Calculated properties

crystal  case  method  remark  activation energy from the adsorbed state [eV]  energy of the transition state with respect to the infinitely separated reactants [eV]  backward activation energy Ea,b (adsorbed products as reference) [eV]
F-covered SiO2(0001) (α-quartz, 9.7 F/nm²)  etch step (*O)2SiF2 + HF(g) + HF(g) → (*O)SiF3 + *OH + HF(g) (HF breaking the Si-O back bond, with a second HF as the proton's relay), lateral cell size: 1.44 nm²  HSE06-D3(BJ)//r2SCAN+rVV10  r2SCAN+rVV10 missed its lab check on barriers  1.08  0.58  0.80